hexagonal lead telluride in P6_3/mmc, uniaxially strained by +1% along [0001] / LDA / energy relative to the unstrained cell: 0.557 meV/atom / uniaxial stress, positive in tension: 0.517 GPa
Nb2MoWSe8 in Pm, -2% biaxial strain in the (001) plane / r²SCAN+D3(BJ) / energy relative to the unstrained cell: 12.90 meV/atom / mean in-plane stress, positive in tension: -4.516 GPa
orthorhombic MnFePtNi5 in Amm2, uniaxially strained by +1% along [100] / PET-OMat-S (machine-learned potential) / energy relative to the unstrained cell: 0.557 meV/atom / uniaxial stress, positive in tension: 1.521 GPa
monoclinic AlNbO4 in C2/m, +1.5% shear strain between [100] and [010] / PET-MAD-S 1.6 (machine-learned potential) / energy relative to the unstrained cell: 0.540 meV/atom / shear stress: 0.961 GPa
tetragonal Ba2AgLiTe2F2 in P-4m2, [001], [100] shear strain component = +2.25% / SevenNet-l3i5 (machine-learned potential) / energy relative to the unstrained cell: 0.745 meV/atom / shear stress: 0.420 GPa
tetragonal Ir3Pt2Al5 in P4/mmm, +2% (001) biaxial strain / MACE-MPA-0 (machine-learned potential) / energy relative to the unstrained cell: 5.058 meV/atom / mean in-plane stress, positive in tension: 2.541 GPa
ilmenite CdSnO3 in R-3, -1% uniaxial strain along [11-20] / PBEsol / energy relative to the unstrained cell: 0.668 meV/atom / uniaxial stress, positive in tension: -1.632 GPa
tetragonal Ta7Mo in I4/mmm, +1.5% (001) biaxial strain / PET-OMat-S (machine-learned potential) / energy relative to the unstrained cell: 4.221 meV/atom / mean in-plane stress, positive in tension: 2.529 GPa
Y2Ga2Se in R-3m, -3% biaxial strain in the (0001) plane / PET-MAD-S 1.6 (machine-learned potential) / energy relative to the unstrained cell: 22.19 meV/atom / mean in-plane stress, positive in tension: -5.379 GPa
orthorhombic WTiIr2O8 in Cmm2, (100) biaxial strain, ε∥ = +1%, ε⊥ = 0 / PBEsol / energy relative to the unstrained cell: 3.781 meV/atom / mean in-plane stress, positive in tension: 5.935 GPa
C2H7N3O2 in P-1, +2.4% biaxial strain in the (010) plane, other dimensions held / MACE-MPA-0+D3(BJ) (machine-learned potential) / energy relative to the unstrained cell: 1.304 meV/atom / mean in-plane stress, positive in tension: 0.859 GPa
monoclinic Li2HgSnS2Te2 in C2, [010], [001] shear strain component = +3.6% / PET-MAD-S 1.6 (machine-learned potential) / energy relative to the unstrained cell: 2.144 meV/atom / shear stress: 0.701 GPa